Simulation summary

At the r²SCAN+rVV10 level, ordered Mg₀.₅Hg₀.₅SnP [P-3m1] shows a crystal density of 6.46 g cm⁻³, a cohesive energy (E_coh) of 2.98 eV/atom and a total DOS at the Fermi energy of 0.296 per eV per atom. According to r2SCAN, AgCu₂Se₂(102) surface [P-42₁m] has a work function Φ of 5.38 eV. At the r2SCAN level, Tb₃Ni₇B₂ [P6₃/mmc] shows an enthalpy of formation of -0.50 eV/atom. According to r2SCAN, the (151) surface of Ti2NbAl3 [Cmmm] has a work function Φ of 4.16 eV.